{"compound": "stannite-type copper cadmium tin selenide", "system": "Al incorporated on the Sn sublattice, 1 out of 4", "method": "r2SCAN", "substitution energy [eV]": -1.32}
{"compound": "In8P5Sb3", "space_group": "P1", "system": "As substituting for Sb (site 1 of 3), 1 in 6", "method": "LDA", "remark": "doubtful: it includes the strain energy of another functional's geometry", "substitution energy [eV]": -0.40}